Ag₂In₂S₃Se [C2]; DFT-HSE06; computed widest gap near the Fermi level: 1.376 eV; computed gap between filled and empty levels: 1.376 eV
Ba₃Mg₂In₇ [C2/m], neutral In-site vacancy (6-fold site), 36-atom cell, from the pure elements; vdW-DF (remark: doubtful: it includes the strain energy of another functional's geometry); formation energy: 0.67 eV
Zr₃Se₄ [P1̄]; DFT-PBEsol; volume: 22.0 Å³ per atom
Sb4Se5S, sheet; PET-OMAD-S (machine-learned potential) (remark: doubtful: it relaxed to a cell whose proportions differ from the given one's by over 8%); energy of mixing from Sb2S3 and Sb2Se3 as such sheets: -0.740 meV/atom